DFT results

| Compound | Symmetry | System | Theory | Remark | Result | expt. |
|---|---|---|---|---|---|---|
| ZrTiSi4 | No. 38 | under biaxial strain of +1% in the (001) plane | DFT-PBE | - | D(E) averaged from about 0.2 eV below to about 0.2 eV above EF 0.240 states/eV per atom | - |
| W2MoSi6 | C222 | -1.5% uniaxial strain along [001], other dimensions held | optB88-vdW | without LO-TO splitting | maximum zone-center phonon frequency (no LO-TO splitting) 421 cm-1 | - |
| CdZnSeTe | R3m | -1.2% biaxial strain in the (10-10) plane | Stillinger-Weber (force field) | - | lowest optical phonon frequency at Γ (imaginary shown as negative) 68.86 cm-1 | - |
| TaNbO5 | Pmm2 | +3.6% shear strain between [100] and [010] | HSE06@PBE | - | computed band-gap energy 3.88 eV | - |
| W6PtAl | No. 200 | under biaxial strain of +1.5% in the (001) plane | EAM (force field) | - | atomic volume 17.0 Å³ per atom | - |
| TiSnS4 | - | atomically thin sheet, cell parameters taken from ZrSnS4 | RPBE | - | ionization potential (IP) 6.54 eV | - |
| CdHgZn2S4 | P3m1 | - | DFT-PBEsol | doubtful | average electronic part of the relative permittivity 7.333; directionally averaged long-wavelength refractive index 2.708 | - |
| BeZnS2 | No. 156 | under biaxial strain of -3% in the (0001) plane | DFT-PBE | - | atomic volume 16.5 Å³ per atom | - |
| CoPt3Al6 | No. 156 | - | SevenNet-0 (machine-learned potential) | - | second-order elastic constant C44 29.34 GPa | - |
| InGa5P3As3 | No. 6 | +1% [001] uniaxial strain | MACE-MPA-0+D3(BJ) (machine-learned potential) | - | atomic volume 22.5 Å³ per atom | - |
| AlBN2 | P3m1 | -2% uniaxial strain along [11-20] | HSEsol | - | computed band-gap energy 5.20 eV | - |
| Sr2H2ClBr | P4mm | +0.8% uniaxial strain along [100] | DFT (LDA) | - | computed lowest direct band-gap energy E_dir 3.687 eV | - |
| CuGaBTe4 | I-4 | -3% uniaxial strain along [001] | DFT-PBE | - | strain averaged over the two transverse directions 0.781 % | - |
| Cr2SbBi | No. 187 | - | PET-OMat-S (machine-learned potential) | - | B0 68 GPa | - |
| In5Al2P2As5 | No. 160 | - | MACE-MPA-0 (machine-learned potential) | - | atomic volume 26.9 Å³ per atom | - |
| 10H-zinc(II) sulfide | - | under biaxial strain of -3% in the (10-10) plane | DFT-PBE | - | computed band-gap energy 2.07 eV | unstrained ZnS (phase not stated): band gap = 3.54 eV (bulk) |
| Cr2AlNbTe6 | No. 146 | - | PET-OMat-S (machine-learned potential) | - | B0 37 GPa | - |
| bismuth antimonide (BiSb) | No. 194 | - | DFT-PBEsol | doubtful: it includes the strain energy of another functional's geometry | ΔE relative to R3m 81.38 meV atom⁻¹ | - |
| InGaAlN3 | No. 156 | at 1.5 GPa | PET-OMat-S (machine-learned potential) | - | atomic volume 12.6 Å³ per atom | - |
| hafnium disilicide (HfSi2) | No. 70 | cell parameters taken from VSi2 | DFT-r2SCAN | - | D(E) averaged from about 0.2 eV below to about 0.2 eV above EF 0.246 states/eV per atom | - |
| PbGe9 | R3m | - | DFT-PBE | - | D(E) averaged from about 0.2 eV below to about 0.2 eV above EF 0.084 states/eV per atom | - |
| AsFeNi2O6 | No. 146 | - | DFT-PBE | - | atomic volume 9.8 Å³ per atom | - |
| PbHgSe2 | No. 123 | at 1.5 GPa | DFT-PBE | - | D(E) averaged from about 0.2 eV below to about 0.2 eV above EF 0.277 states/eV per atom; mean Fermi speed 6.177 10⁵ m/s | - |
| Be3MgO4 | No. 6 | - | MACE-MPA-0 (machine-learned potential) | - | formation energy -2.74 eV per atom | - |